Simulation summary

DFT (r2SCAN) predicts that a trigonal FeBe2(0001) slab (space group P3m1, No. 156) (remark: on the second side of (0001), next to Be and Fe) has a r2SCAN energy of N2 fragments coadsorbed on neighboring sites of -1.22 eV.

DFT (r2SCAN) predicts that a monoclinic LiMn31Si8B12(001) slab (space group Pm, No. 6) (remark: on the LiMn3 side of (001), next to Li and Mn) has a r2SCAN energy of N2 fragments coadsorbed on neighboring sites of -2.03 eV.

DFT (r2SCAN) predicts that the (210) surface of HfCoP (space group Pnma) (remark: on (210), next to Co, Hf and P) has a r2SCAN energy of N2 fragments coadsorbed on neighboring sites of -0.46 eV.

DFT (r2SCAN) gives an orthorhombic Ta2Os5Ga2(191) slab (space group Cmcm, No. 63) (remark: on (191), next to Ga, Os and Ta) a r2SCAN energy of N2 fragments coadsorbed on neighboring sites of -0.71 eV.